Simulation summary

InN4ScY2(100) (space group I-4m2), film thickness 9.6 Å by PBE0+D3(BJ) => calculated band gap Eg 2.8 eV
BiVP2Br2 (space group Pm), sheet, 2 layers by PBE+D3(BJ) (remark: doubtful) => DOS near EF (about ±0.2 eV) 0.330 states/eV per atom, spin polarization around the Fermi energy 52.12 %
AuGeY(11-20) (space group P6_3mc), film thickness 6.7 Å by PBE => average nearest-neighbor distance ⟨dNN⟩ 2.776 Å, slab thickness d between the centres of the outermost atoms 5.024 Å, shortest interatomic distance 2.674 Å
AlGa5N6 (space group P3m1), Si dopant on a N site (Si_N) (site 6 of 6), 5.56% Si substitution by LDA (remark: doubtful: the moment doesn't fit the electron count, so bands are partly filled on this k-mesh) => total magnetic moment per cell 0.750 μB, maximum site-projected spin moment 0.138 μB
KTiS2 (space group R-3m), (11-20) surface, 3.7 Å film by PBE => surface energy σ 0.2 J/m²
MoO4W (space group Cmmm) by revPBE (remark: doubtful: it includes the strain energy of another functional's geometry) => formation energy per atom -1.7 eV atom⁻¹
F3MgN3Pd2Pt (space group Pm) by PBE => mean atomic volume 14 Å³/atom
Al9Mo2TaTi4 (space group Pmmm) by MACE-MPA-0 (machine-learned potential) => VRH shear modulus G 55.65 GPa, Young's modulus E in the Hill approximation 149.4 GPa, highest Γ-point phonon frequency of the simulation cell 328.9 1/cm
CdSe2Zn(010) (space group Pmc2_1), film thickness 7.2 Å by PBEsol => CBM depth below vacuum 4.0 eV
gold (Au), film, in (111) orientation,, ~13 Å thick, outermost Au replaced by W by PBEsol (remark: doubtful) => work function 5.4 eV
As4C2CaSr (space group Pmmm), La dopant on a Sr site (La_Sr), 1 out of 4 by r2SCAN => DOS near EF (about ±0.4 eV) 0.208 states/eV per atom
Ga2InAsSb2 (space group P3m1), Sn substituting for Sb (next to 1 Ga and 3 In), 1 in 8 by LDA => DOS near EF (about ±0.4 eV) 0.125 states/eV per atom
half-Heusler PdSnZr, neutral missing Sn atom (v_Sn), 24-atom supercell, referenced to the pure elements by MACE-MPA-0+D3(BJ) (machine-learned potential) => defect formation enthalpy ΔHf 4.3 eV
NbZn3, film, in (111) orientation,, ~9 Å thick, outermost Zn replaced by Ir by r2SCAN => work function 5.1 eV
CuAl5O8 (space group Pmna) by PBEsol => VRH shear modulus G 97.41 GPa, Young's modulus E in the Hill approximation 253.8 GPa, highest Γ-point phonon frequency of the simulation cell 794.0 1/cm
GeHfO8TiZr (space group I-4), Nb dopant on a Hf site (Nb_Hf), 1 out of 4 by PBE (remark: doubtful: it includes the strain energy of another functional's geometry) => ΔE_sub 4.1 eV
wurtzite tin carbide(11-20), 8.9 Å thick hydrogen-passivated film by PBEsol => ionization energy 4.6 eV
cubic SrTiO3 (space group Pm-3m), neutral Ti vacancy, 40-atom cell, from the pure elements by MACE-MPA-0 (machine-learned potential) => defect formation enthalpy ΔHf 14.6 eV
rock-salt NaCl (space group Fm-3m), neutral Cl vacancy, 32-atom cell, Na-rich by PBEsol => defect formation enthalpy ΔHf 0.8 eV
Ga2SbBi (space group R3m), (11-20) surface, 9.0 Å film by r2SCAN => surface energy σ 0.5 J/m²
S8SiSn3, neutral missing S atom (v_S) (site 2 of 3) in a sheet, supercell size: 24 atoms by PBEsol (remark: doubtful) => ionization energy 5.8 eV
L10 NiFe (space group P4/mmm), (110) surface, 3.5 Å film by LDA => work function 4.7 eV
ZrTiSe2Te2, sheet by rSCAN (remark: doubtful) => work function 5.2 eV
Be4CdS3Se2 (space group R3m), neutral O interstitial (O_i), 40-atom supercell, referenced to the pure elements by r2SCAN+D3(BJ)-ATM => defect formation enthalpy ΔHf -0.2 eV
Al3Co (space group Pm-3m) by EAM (force field) => bulk modulus B 79 GPa
pyrite-type osmium diselenide(001), film thickness 8.9 Å by PBEsol => average nearest-neighbor distance ⟨dNN⟩ 2.391 Å, slab thickness d between the centres of the outermost atoms 7.361 Å, shortest interatomic distance 2.334 Å
CdHg2S6Zn3 (space group P1) by PET-OMat-S (machine-learned potential) => VRH shear modulus G 22.83 GPa, Young's modulus E in the Hill approximation 60.59 GPa, highest Γ-point phonon frequency of the simulation cell 304.2 1/cm, mixing enthalpy with respect to Cm ZnHgS2 and Cm ZnCdS2 -0.203 meV/atom, Poisson's ratio (Voigt–Reuss–Hill average) 0.327, speed of sound (longitudinal, polycrystalline) 4.066 km/s
MoNb4Ta3W2 (space group Amm2) by PBE => DOS near EF (about ±0.4 eV) 0.950 states/eV per atom, mixing enthalpy with respect to Fmm2 Nb2WMo2 and Fmm2 Nb2WTa2 -23.14 meV/atom
Ge2Si3 (space group Cm), Ga dopant on a Si site (Ga_Si) (site 3 of 6), 1 out of 18 by GFN1-xTB (tight binding) => calculated widest band gap in the vicinity of the Fermi level 0.273 eV, calculated HOMO-LUMO gap 0.000 eV
B2 AuZn (space group Pm-3m) by r2SCAN => DOS near EF (about ±0.4 eV) 0.224 states/eV per atom
rock-salt zirconium nitride(001), film thickness 11.4 Å by PBEsol => surface energy σ 1.6 J/m²
Cr2O4V (space group Fd-3m), neutral missing vanadium atom (Va_V), 28-atom supercell, referenced to the pure elements by PBEsol => defect formation enthalpy ΔHf -0.1 eV